Simulation summary

- SnThK$_2$SeS$_3$ (space group Pm): HSE (remark: doubtful: it includes the strain energy of another functional's geometry) E$_{mix}$ (ref. K$_2$ThSnSe$_4$ and K$_2$ThSnS$_4$, both P2/m) 9.417 meV per atom